Calculated properties

Calculations on gaseous Cu2(C10H22N3)2 (C10H22N3 has SMILES CC(C)N=C([N-]C(C)C)NC(C)C) (from the crystal with space group C2/c, 2 formula units per primitive cell) with rev-vdW-DF2 yield a permanent electric dipole moment (μ) of 1.59 D, an average Cu-N bond distance of 1.871 angstrom and a mean bridged Cu-Cu distance of 2.410 Å.

Calculations on gaseous Ru(CO) (name: carbonylruthenium) with ωB97M-V without VV10//ωB97X-D3(BJ) yield a net dipole moment of 3.98 D.

With ωB97M-V without VV10//ωB97X-D3(BJ), we obtain for gaseous InF3 (name: indium trifluoride) a net dipole moment of 0.03 D.

With PBE0-D3(BJ), we obtain for gaseous NiO a molecular dipole of 4.80 D, an E_HOMO of -6.86 eV, a calculated H-L gap of 3.76 eV, a zero-point energy (ZPE) of 5.5 kJ mol⁻¹ and a standard absolute entropy, 298 K of 230 J/(mol K).

Calculations on gaseous GeH(NMe2)3 with PBE0-D3(BJ) yield a permanent electric dipole moment of 0.42 D, an E_HOMO of -5.76 eV, a calculated H-L gap of 5.52 eV, a zero-point energy (ZPE) of 668.6 kJ mol⁻¹, a S⦵(298 K) of 506 J/(mol K) and a harmonic wavenumber of the strongest infrared band of 2962 1/cm.

Calculations on gaseous HfCl4 (from the crystal with space group P2/c, 2 formula units per primitive cell) with rev-vdW-DF2 yield a permanent electric dipole moment (μ) of 0.00 D and a lowest harmonic vibrational wavenumber of 100 1/cm.

Calculations on gaseous C6F6 (name: hexafluorobenzene) with ωB97M-V without VV10//ωB97X-D3(BJ) yield a net dipole moment of 0.00 D and an average static electronic dipole polarizability of 10.7 Å³.

With scalar-relativistic r2SCAN, we obtain for a single gas-phase pair of neutral O and Sn atoms (lowest electronic state found, positive if the Sn end is positive) a dipole moment at R = 0.2 Å of -1.66 D, a dipole moment at R = 0.25 Å of -2.40 D, a dipole moment at R = 0.3 Å of -2.66 D, a dipole moment at R = 0.35 Å of -3.11 D, a dipole moment at R = 0.4 Å of -3.40 D and a dipole moment at R = 0.45 Å of -2.55 D.

Calculations on a single gas-phase pair of neutral Sr and Tc atoms (lowest electronic state found, positive if the Tc end is positive) with scalar-relativistic r2SCAN yield a dipole moment at R = 1.3 Å of 0.32 D, a dipole moment at R = 1.4 Å of -0.17 D, a dipole moment at R = 1.5 Å of -0.76 D, a dipole moment at R = 1.6 Å of -1.42 D, a dipole moment at R = 1.8 Å of -2.76 D and a dipole moment at R = 2 Å of -4.88 D.

With scalar-relativistic r2SCAN, we obtain for a single gas-phase pair of neutral Pd and Hf atoms (lowest electronic state found, positive if the Hf end is positive) a dipole moment at R = 1.4 Å of 1.12 D, a dipole moment at R = 1.5 Å of 1.22 D, a dipole moment at R = 1.6 Å of 1.38 D, a dipole moment at R = 1.8 Å of 1.86 D, a dipole moment at R = 2 Å of 2.27 D and a dipole moment at R = 2.2 Å of 2.45 D.

Calculations on gaseous HfH(CH3O)2Cp with ωB97X-D3(BJ) yield a net dipole moment of 2.60 D.

Calculations on a single gas-phase pair of neutral Si and Ar atoms (lowest electronic state found, positive if the Ar end is positive) with scalar-relativistic r2SCAN yield a dipole moment at R = 1 Å of 4.55 D, a dipole moment at R = 1.1 Å of 4.60 D, a dipole moment at R = 1.2 Å of 4.67 D, a dipole moment at R = 1.3 Å of 4.71 D, a dipole moment at R = 1.4 Å of 4.70 D and a dipole moment at R = 1.5 Å of 4.62 D.